MgZn2SbAs (C2/m); r2SCAN meta-GGA (remark: doubtful: it includes the strain energy of another functional's geometry); energy of mixing from MgZn2As2 and MgZn2Sb2 in the P-3m1 structure 27.19 meV/atom